First-principles data

| crystal | system | functional | remark | lower limit of log_10[R_uptake(Ru(0001))/R_uptake(SiO₂)] at 150 °C | log10(uptake rate on Ru(0001) / uptake rate on SiO₂) at 150 °C, upper limit |
|---|---|---|---|---|---|
| Ru(0001) (clean) vs. a-SiO₂ (4.1 OH nm⁻²) | initial uptake of (1,3-cyclohexadiene)(p-cymene)ruthenium after the inhibitor acetic acid (100 Pa; a layer with a one-molecule gap in each cell wherever it stays), precursor at 10 Pa | transition-state theory on optB88-vdW//r²SCAN+rVV10 (no better than guessing on published processes) | r2SCAN+rVV10 missed its lab check on sticking probabilities; first steps on ideal surfaces, not a film's selectivity; one patch of a glass that a learned potential made; the limits are for a further step that takes 1 s or no time; the slab has a lower form; this approach missed its lab check on selectivity; uptake on Ru(0001) is rough; uptake on SiO2 is rough | -16.9 | -4.0 |